First-principles data

formula, case, functional, remark, "q (E_VBM ≤ EF ≤ E_CBM, In0.5Ga0.5As) [e]"
a regular As-As bond with added H near the interface of Al2O3 on As-terminated In0.5Ga0.5As(001), "1.2 Å into the In0.5Ga0.5As from interface 1, the upper As-terminated (001) face of In0.5Ga0.5As against Al2O3", DFT-HSE06, one site in one model; shallow levels aren't counted; includes a wider rearrangement of the stack, 1